First-principles data

Task: estimate the DFT-r2SCAN result for ZnCu$_2$CdSc$_4$ (R$\bar{3}$m) (biaxially strained by +0.75% in the (0001) plane).
Answer: electronic DOS in a window of about ±0.2 eV centered on the Fermi energy 0.718 states/eV per atom, strain-induced change in total energy 1.198 meV per atom and mean in-plane stress (negative in compression) 1.336 GPa